First-principles data

When an In atom (neighbours O at 2.08, 2.20, 2.25 and 2.30 Å; nearest metal Ga at 2.91 Å; 2.83 Å from the defect) with the most spin in its sphere at an O vacancy holding one H (charge 0; as H on metal; the missing O was bonded to 1 In, 1 Ga and 1 Zn; nearest metals Zn at 1.7 Å, Ga at 1.9 Å, In at 2.8 Å, Ga at 3.2 Å and Zn at 3.7 Å) in amorphous InGaZnO4 of low density (4.75 g/cm³) is calculated with HSE06 on r2SCAN geometries (remark: a learned potential made the glass; it may ionize in a larger cell; this form is never the stable one in HSE06), the net s spin on the atom (in its PAW sphere) is 0.166 electrons, the net p spin on the atom (in its PAW sphere) is 0.058 electrons and the net d spin on the atom (in its PAW sphere) is 0.010 electrons.
We ran r²SCAN on the C$_\text{Si}$–Al$_\text{Si}$ center in 4H-silicon carbide (4H polytype, charge -1, C1 symmetry, local vibrational mode: the 3rd highest of 3, mostly of atoms other than the defect's C, in a phonon gap) (remark: its lab check passed, but had no case like this) and found that its isotope shift of the harmonic wavenumber (¹³C in place of ¹²C at the defect's C) is -1.9 cm-1 and its isotope shift of the harmonic wavenumber (¹³C in place of ¹²C at a C 1.71 Å from the defect's C) is -13.7 cm-1.
When the H-transfer step from adsorbed CH$_{2}$NH$_{2}$ to the Mo(321) surface, CH$_{2}$NH$_{2}$* → CHNH$_{2}$* + H* is calculated with optB88-vdW//rev-vdW-DF2 (remark: not checked against measurements), the reaction energy (each species adsorbed separately) is -0.13 eV.
When the reaction [C2H3O2]* + HfCl4 → Cl* + [C2H3O2]HfCl3* at a full inhibitor layer of acetic acid (bound by AcOH + OH* → C2H3O2* + H2O; 3.9 per nm²), less one molecule per cell, on amorphous Ta2O5 with 4.7 OH per nm² (1.27 nm² cell, gas at 10 Pa) is calculated with transition-state theory on HSE06-D3(BJ)//r2SCAN+rVV10 (remark: not checked against measurements; from a constrained structure, not a true saddle; in the adsorbed product the ligand only bridges to the surface; one patch of a glass that a learned potential made; the product can fall back, so it assumes a further step that takes 1 s; the slab has a lower form; with estimated vibrations), the log10 of the net rate per site in s⁻¹, ignoring competing reactions (150 °C) is -0.1, the log10 of the net rate per site in s⁻¹, ignoring competing reactions (250 °C) is -0.1 and the log10 of the net rate per site in s⁻¹, ignoring competing reactions (350 °C) is -0.1.
When the reaction Ru(CO)4* → Ru(CO)3* + CO* on Al-terminated RuAl(100) precovered with 3.7 C2H5 per nm² (periodic surface cell of 1.07 square nanometres) is calculated with RPBE//rev-vdW-DF2 (remark: the layer rearranges into a higher form than its reference, and a lower one may exist), the energy of the transition state relative to the gas-phase reactant is 0.00 eV and the energy of the transition state less that on the clean surface, both relative to the gas is 1.94 eV.
We ran harmonic transition-state theory on optB88-vdW//rev-vdW-DF2 on the reaction CCCC* → CCC* + C* on Si-terminated tetragonal MoSi2(112) (remark: the same calculation in rev-vdW-DF2 missed its lab check on barriers) and found that its log10 of the forward rate constant in s⁻¹ (200 °C) is -3.8, its log10 of the forward rate constant in s⁻¹ (300 °C) is -0.7 and its log10 of the forward rate constant in s⁻¹ (400 °C) is 1.5.
When initially clean m-ZrO$_{2}$(-111) with an adsorbed HCl density of 0.8 × 10¹⁴ cm⁻² (in-plane supercell area: 1.33 nm2) is calculated with HSE06//r2SCAN+rVV10, the highest occupied level of the slab (relative to vacuum) is -7.65 eV and the lowest unoccupied level of the slab (relative to vacuum) is -2.46 eV.
We ran HSE06 on a Cl$_\text{O}$ center in rutile germanium dioxide (remark: a further charge may be stable; this method missed its lab check) and found that its highest stable charge is 1 e and its lowest stable charge is 0.00 e.
When the reaction Hf(NMe2)4 → C8H23HfN4* + H* (by C-H scission; Hf(NMe2)4 = tetrakis(dimethylamido)hafnium) at a full inhibitor layer of bis(dimethylamino)dimethylsilane (bound by SiMe2(NMe2)2 → SiC6H17N2* + ½ H2; 0.7 per nm²) on bare (0001) face of cobalt (1.47 nm² periodic slab model) is calculated with r2SCAN+rVV10, the reacting C-H distance at the transition state is 1.77 Å, the reacting H-Co distance at the transition state is 1.68 Å and the reacting C-Co distance at the transition state is 2.53 Å.
We ran r²SCAN on an O atom (bonded to 2 Ga and 1 Zn; 2.67 Å from the defect) at interstitial H (charge -1; as H on metal; nearest metals Zn at 1.7 Å, Zn at 1.7 Å, Ga at 2.8 Å, Ga at 3.0 Å and Ga at 3.4 Å) in amorphous mixed oxide of indium, gallium and zinc in the atomic proportions 1:3:2 (remark: such values missed their lab check; a learned potential made the glass; usually not the lowest form at this charge) and found that its quadrupole coupling C_Q of ¹⁷O is 6.13 MHz and its field-gradient asymmetry η is 0.50.
We ran harmonic transition-state theory on rev-vdW-DF2 on CH$_{3}$N(C)CH* → CH$_{3}$NC* + CH* on W(110) (remark: this method missed its lab check on barriers) and found that its log10 of the forward rate constant in s⁻¹ (200 °C) is 8.7, its log10 of the forward rate constant in s⁻¹ (300 °C) is 9.5, its log10 of the forward rate constant in s⁻¹ (400 °C) is 10.1 and its log10 of the backward rate constant in s⁻¹ (300 °C, per site at unit coverages) is -4.5.
When hcp Ru(0001) with an ordered adlayer of one H atom per primitive surface cell (single primitive cell in the surface plane, no lateral supercell) is calculated with PBEsol + Boltzmann transport (remark: the same calculation in r2SCAN missed its lab check; the layer's order was imposed; the layer has no moiré or disorder to scatter from), the diffuseness 1 - p of electron scattering (share of drift momentum lost, 0 if specular) is 0.018 and the added resistivity times thickness per surface of a thick film is 0.13 μΩ cm nm.
When gaseous Cu(OH)(dmap) (name: (1-dimethylamino-2-propoxo)(hydroxo)copper) is calculated with ωB97X-D3(BJ), the Hirshfeld charge on the Cu atom is 0.60 e, the Hirshfeld charge on the hydroxo ligand is -0.41 e, the Hirshfeld charge on the 1-dimethylamino-2-propoxo ligand is -0.19 e, the Hirshfeld spin population on the Cu atom is 0.69, the Hirshfeld spin population on the hydroxo ligand is 0.09 and the Hirshfeld spin population on the 1-dimethylamino-2-propoxo ligand is 0.22.
When SiI$_{3}$ adsorbed on the Si-terminated Mo$_{3}$Si(110) surface is calculated with rev-vdW-DF2, the net Bader charge on the adsorbate is -0.35 e, the work function change on adsorption (one adsorbate per 1.35 nm²) is 0.13 eV and the highest harmonic wavenumber of the adsorbate is 366 cm-1.
We ran optB88-vdW//rev-vdW-DF2 on bond scission in SiCl$_{2}$N(CH$_{3}$)$_{2}$* yielding SiClN(CH$_{3}$)$_{2}$* + Cl* on Si-terminated TiSi(210) (axes chosen so that b < c < a) (remark: not checked against measurements) and found that its reaction energy (each species adsorbed separately) is -0.17 eV.
We ran r2SCAN ΔSCF on r2SCAN+rVV10 geometries on a C atom (in C4H9S; bonded to 2 H and 2 C; one of 2 alike) of reacted BuSH (split into C4H9S (on Rh) and H (on Rh)) on adsorbate-free Rh (111) facet (coverage = 1.01/nm2) (remark: its lab check passed, but had no case like this; other products may be lower) and found that its core-level C 1s binding energy (from the Fermi level, calibrated to one measured line) is 284.40 eV.
When the reaction O-[C5H13O2Si]* + Ru(EtCp)2 → O-Ru(EtCp)* + [C5H13O2Si]EtCp (Ru(EtCp)2 = bis(ethylcyclopentadienyl)ruthenium) at a full inhibitor layer of trimethoxy(propyl)silane (bound by Si(nPr)(OMe)3 + H* → SiC5H13O2* + CH4O; 2.8 per nm²), less one molecule per cell, on a-SiO$_{2}$ slab with 4.1 surface OH per nm² (surface cell area 1.45 nm², p = 10 Pa) is calculated with transition-state theory on r2SCAN+rVV10 (remark: not checked against measurements; from a constrained structure, not a true saddle; one patch of a glass that a learned potential made; the final products' energy is unknown; the slab has a lower form; with estimated vibrations), the log10 of the net rate per site in s⁻¹, ignoring competing reactions (150 °C) is -56.7, the log10 of the net rate per site in s⁻¹, ignoring competing reactions (250 °C) is -46.5 and the log10 of the net rate per site in s⁻¹, ignoring competing reactions (350 °C) is -39.6.
When the m-HfO$_{2}$(-111)-supported Pt_3 cluster (bare support) (most stable structure located, not reacted with the substrate) is calculated with PBEsol (remark: the same calculation in r2SCAN+rVV10 missed its lab check), the energy per atom relative to the bulk metal is 1.92 eV.
We ran HSE06 on r2SCAN geometries on an O atom (bonded to 1 In and 2 Ga; 2.79 Å from the defect) at an O vacancy holding one H (charge +1; as H on metal; the missing O was bonded to 2 In and 1 Ga; nearest metals Ga at 1.7 Å, In at 2.1 Å, In at 3.3 Å, In at 3.5 Å and Ga at 3.6 Å) in amorphous mixed oxide of indium, gallium and zinc in the atomic proportions 2:3:1 (remark: such values missed their lab check; a learned potential made the glass) and found that its quadrupole coupling C_Q of ¹⁷O is 5.67 MHz.
When an O vacancy with added 2 F near the interface of amorphous Al2O3 on amorphous InGaZnO4 (1.6 Å into the amorphous InGaZnO4 from interface 2) is calculated with r²SCAN (remark: one site in one model; includes a wider rearrangement of the stack; a lower structure may be missing; not checked against measurements), the binding energy (positive if bound) relative to 2 free F atoms (Fermi level at the VBM of amorphous InGaZnO4) is 5.61 eV, the binding energy (positive if bound) relative to 2 free F atoms (Fermi level at mid-gap of amorphous InGaZnO4) is 7.12 eV and the binding energy (positive if bound) relative to 2 free F atoms (Fermi level at the CBM of amorphous InGaZnO4) is 8.63 eV.
When gas-phase ligand exchange between CuI and SiH$_{2}$Cl$_{2}$ to form CuCl and SiH$_{2}$ClI is calculated with r2SCAN-D4//ωB97X-D3(BJ) (remark: not checked against measurements), the reaction enthalpy at 298 K is 58.9 kJ/mol.
When an O atom (bonded to 2 In and 1 Ga; 2.68 Å from the defect) at an O vacancy holding two H (charge +2; as one H on metal and a hydroxyl; the missing O was bonded to 3 In and 1 Ga; nearest metals Ga at 1.8 Å, In at 2.3 Å, In at 2.3 Å, In at 2.3 Å and In at 3.5 Å) in amorphous In-Ga-Zn oxide (In:Ga:Zn = 5:1:3) is calculated with HSE06 on r2SCAN geometries (remark: such values missed their lab check; a learned potential made the glass; the sign means little, as η is near 1), the quadrupole coupling C_Q of ¹⁷O is 4.52 MHz.
We ran DD-RSH-CAM on a Cu$_\text{i}$ center in 2H-molybdenum ditelluride and found that its distance from the Cu atom to its nearest neighbour, Te (charge +1) is 2.48 Å and its distance from the Cu atom to its nearest neighbour, Te (charge 0) is 2.49 Å.
We ran rev-vdW-DF2//r2SCAN+rVV10 on the reaction Sn* + WF6(g) → [1 W in Sn's place, with 2 F adsorbed]* + SnF4(g) at a top Sn atom (originally bonded to 5 O) on clean rutile SnO$_{2}$(110) surface (in-plane supercell area: 1.29 nm2) (remark: not checked against measurements; sensitive to the slab's thickness) and found that its reaction energy of the conversion is 1.22 eV.
We ran rev-vdW-DF2 on surface-bound SiH$_{2}$ on silicon-terminated tetragonal WSi$_{2}$(112) (remark: this method missed its lab check) and found that its formation energy (against SiH4(g) and H2(g)) is -0.67 eV.
When interstitial H near the SiO$_{2}$/Si(110) interface (7.5 Å into Si, measured from interface 2, 2 Si bonds (q = +1), 1 Si bonds (q = -1)) is calculated with HSE06 (remark: one site in one model; shallow levels aren't counted), the stable charge with the Fermi level at the VBM of Si is 1 e and the stable charge with the Fermi level at the CBM of Si is -1 e.
When a (102) slab of orthorhombic Rh$_{2}$Si (space group Pnma) (outer planes as cut: Si/Rh/Rh/Rh at depths of 0.0/0.2/0.7/1.1 Å, axes: 5.5 × 3.9 × 7.4 Å) is calculated with rev-vdW-DF2 (remark: not checked against measurements), the work function is 5.08 eV.
When gaseous Rh(MeCp)(CO)2 (name: dicarbonyl(methylcyclopentadienyl)rhodium) is calculated with ωB97M-V//ωB97X-D3(BJ) (remark: not checked against measurements), the vertical ionization energy is 7.49 eV, the adiabatic ionization energy is 7.10 eV, the adiabatic electron affinity is 0.43 eV and the anion vertical detachment energy is 1.24 eV.
We ran B3LYP-D4/C-PCM with no outer waters on [Pb(NO$_{3}$)$_{2}$(H$_{2}$O)$_{2}$] (solvent: water) (roughly pentagonal pyramidal, singlet, ligand bound by 4 O; ligand, in any protonation state: nitrate) (remark: a structure keeps a stray imaginary mode) and found that its shortest bond length from Pb to the ligand's O is 2.507 Å, its longest bond length from Pb to the ligand's O is 2.815 Å, its shortest bond length from Pb to water is 2.531 Å and its longest bond length from Pb to water is 2.612 Å.
When Si–Ge bond oxidation in SiH$_{2}$(OH)-GeH$_{3}$ (SiGe cluster model) by aqueous H$_{2}$O$_{2}$ (microsolvated by 3 additional H2O, c(etchant) = 1 mol/L, oxidation in multiple steps) is calculated with ωB97M-V/C-PCM//B3LYP-D4 (remark: this method missed its lab check; ωB97M-V's barriers for Ge and SiGe are far above those from measured etch rates), the Gibbs energy barrier at 25 °C (largest rise from the reactants or any minimum reached first) is 88.3 kJ/mol and the log10 of the Eyring rate per bond in s⁻¹ (25 °C, 1 mol/L of etchant) is -2.7.
When the aqueous cleavage of the Si-Si bond of Si(SiH3)(NH2)(OH)-SiH3 (a cluster model of silicon with nitrogen) by water (pure water, 3 explicit water molecules added, via the associative pathway) is calculated with r2SCAN-D4/SMD//B3LYP-D4 (remark: this method missed its lab check), the Gibbs energy barrier at 25 °C (largest rise from the reactants or any minimum reached first) is 56.8 kJ/mol and the log10 of the Eyring rate per bond in s⁻¹ (25 °C, in pure water) is 2.8.
When the aqueous cleavage of the Si-O bond of Si(OPO(OH)2)(OSiH3)2-OSiH3 (a cluster model of SiO2) by HF with H3O⁺ (3 further explicit waters, etchant at 1 mol/L, its parts already together, associative path) is calculated with B3LYP-D4/C-PCM (remark: this method missed its lab check), the Gibbs energy rise at 25 °C (between the two points that set ωB97M-V's barrier) is 41.8 kJ/mol.